Calculated properties

According to GGA-PBEsol, ScNi₅In₂ in I4/mmm, #139 (on the lattice of ScPd5In2) has an electronic DOS in a window of about ±0.2 eV centered on the Fermi energy of 0.718 states/eV per atom. According to MS-PBEl, NbTiMoS₆ in P3m1, #156 (-2% biaxial strain in the (0001) plane) (remark: doubtful: the average over energy may be far from the value at the Fermi level itself, and can even change the other way) has an electronic DOS in a window of about ±0.2 eV centered on the Fermi energy of 0.362 states/eV per atom. According to GGA-PBEsol, A15 Cr3Rh in Pm-3n (+1% biaxial strain in the (001) plane, other dimensions held) has an electronic DOS in a window of about ±0.2 eV centered on the Fermi energy of 1.626 states/eV per atom, a strain energy Es of 4.896 meV atom⁻¹ and a ⟨σ∥⟩ (tension positive) of 6.231 GPa. According to TM, Y₃PbC in Pm3̄m, #221 has an electronic DOS in a window of about ±0.2 eV centered on the Fermi energy of 0.467 states/eV per atom. At the HSE level, Pd7Cd in Fm-3m (+2.4% biaxial strain in the (110) plane) shows an electronic DOS in a window of about ±0.2 eV centered on the Fermi energy of 1.006 states/eV per atom, a strain energy Es of 10.34 meV atom⁻¹ and a ⟨σ∥⟩ (tension positive) of 4.505 GPa. At the GGA-PBEsol level, AlSi4Mo5 in P4/mmm shows an electronic DOS in a window of about ±0.2 eV centered on the Fermi energy of 1.131 states/eV per atom. At the r²SCAN level, K₄PtP₂ in R3̄m, #166 shows an electronic DOS in a window of about ±0.2 eV centered on the Fermi energy of 0.863 states/eV per atom. According to GGA-PBEsol, ScNiBi₂ in P4/nmm, #129 (at 0.5 GPa) has an electronic DOS in a window of about ±0.2 eV centered on the Fermi energy of 0.630 states/eV per atom. At the LAK level, Nb₃CoNi₂Si₃ in P3m1, #156 (remark: doubtful: the average over energy may be far from the value at the Fermi level itself, and can even change the other way) shows an electronic DOS in a window of about ±0.2 eV centered on the Fermi energy of 0.459 states/eV per atom. At the OFR2 level, NbV₂Ge₆ in C222, #21 (-1.5% biaxial strain in the (010) plane) shows an electronic DOS in a window of about ±0.2 eV centered on the Fermi energy of 0.518 states/eV per atom. According to vdW-DF2, LaIrSbO₆ in P312, #149 has an electronic DOS in a window of about ±0.2 eV centered on the Fermi energy of 0.551 states/eV per atom, a spin polarisation of the electronic states near the Fermi level of -80.10 % and a maximum spin magnetic moment on a single atom of 0.590 μ_B. According to HSE, YPd2Sn2 in I4/mmm has an electronic DOS in a window of about ±0.2 eV centered on the Fermi energy of 0.394 states/eV per atom. According to r²SCAN, CaRuPb₂O₆ in R3̄, #148 (+4.5% uniaxial strain along [1-100]) has an electronic DOS in a window of about ±0.2 eV centered on the Fermi energy of 0.210 states/eV per atom, a spin polarisation of the electronic states near the Fermi level of 98.45 %, a maximum spin magnetic moment on a single atom of 1.318 μ_B, a strain energy Es of 8.580 meV atom⁻¹ and a uniaxial stress (tension positive) of 4.200 GPa. According to r²SCAN, HfTiCSi in Pm, #6 (+3% biaxial strain in the (100) plane, other dimensions held) has an electronic DOS in a window of about ±0.2 eV centered on the Fermi energy of 0.389 states/eV per atom, a strain energy Es of 28.06 meV atom⁻¹ and a ⟨σ∥⟩ (tension positive) of 9.883 GPa. According to GGA-PBEsol, ordered Sn₀.₅Ge₀.₅Pb₂ in Cm, #8 (-1% uniaxial strain along [010]) has an electronic DOS in a window of about ±0.2 eV centered on the Fermi energy of 0.223 states/eV per atom, a strain energy Es of 0.358 meV atom⁻¹ and a uniaxial stress (tension positive) of -0.300 GPa. According to GGA-PBEsol, chromium monosulfide in P6₃/mmc, #194 (-1.2% biaxial strain in the (0001) plane) has an electronic DOS in a window of about ±0.2 eV centered on the Fermi energy of 0.731 states/eV per atom, a ⟨vF⟩ of 2.742 10⁵ m/s, a maximum spin magnetic moment on a single atom of 2.265 μ_B, a magnetocrystalline anisotropy energy E_MCA (positive favors an easy axis) of -0.034 meV atom⁻¹, a MAE density (easy axis if positive) of -0.412 MJ/m³ and an orbital contribution to the magnetic moment of the most magnetic element of -0.020 μ_B. Experiment gives unstrained CrS (monoclinic, C2/c) an ordered moment of 3.4 μB (for Cr, neutron diffraction). According to r²SCAN-L, Ag₅RhPt₂ in P3m1, #156 has an electronic DOS in a window of about ±0.2 eV centered on the Fermi energy of 0.647 states/eV per atom and a spin polarisation of the electronic states near the Fermi level of -14.48 %. At the r²SCAN level, ZrNiGe4 in P4/mmm shows an electronic DOS in a window of about ±0.2 eV centered on the Fermi energy of 0.425 states/eV per atom. At the HISS level, Ca₂NiAu₃Ga₄ in P4̄m2, #115 (+3.6% biaxial strain in the (100) plane) (remark: doubtful) shows an electronic DOS in a window of about ±0.2 eV centered on the Fermi energy of 0.353 states/eV per atom and a strain energy Es of 15.06 meV atom⁻¹. At the HLE17 level, L10 AuCu in P4/mmm, #123 (-4.5% biaxial strain in the (100) plane, other dimensions held) shows an electronic DOS in a window of about ±0.2 eV centered on the Fermi energy of 0.242 states/eV per atom and a ⟨vF⟩ of 13.66 10⁵ m/s. At the GGA-PBEsol level, ordered NaSi₀.₇₅Ge₀.₂₅ in Pmm2, #25 (-1% biaxial strain in the (010) plane) shows an electronic DOS in a window of about ±0.2 eV centered on the Fermi energy of 0.260 states/eV per atom, a strain energy Es of 1.228 meV atom⁻¹ and a ⟨σ∥⟩ (tension positive) of -0.869 GPa. According to GGA-PBEsol, Mg₄PbP₂Bi₂ in P4/mmm, #123 (remark: doubtful: the average over energy may be far from the value at the Fermi level itself, and can even change the other way) has an electronic DOS in a window of about ±0.2 eV centered on the Fermi energy of 0.616 states/eV per atom. At the PBEsol+SOC level, PuRu in Pm3̄m, #221 (+2.4% uniaxial strain along [110], other dimensions held) (remark: doubtful) shows an electronic DOS in a window of about ±0.2 eV centered on the Fermi energy of 2.466 states/eV per atom, a maximum spin magnetic moment on a single atom of 4.259 μ_B and a largest orbital moment magnitude on any atom of 1.930 μ_B. According to GGA-PBEsol, Sr₃Tl in P4/mmm, #123 (remark: doubtful) has an electronic DOS in a window of about ±0.2 eV centered on the Fermi energy of 0.996 states/eV per atom, a polycrystalline Poisson's ratio ν (Hill average) of 0.230, an isotropic aggregate VS of 1.616 km s⁻¹ and a Debye temperature from elastic constants of 152.8 K.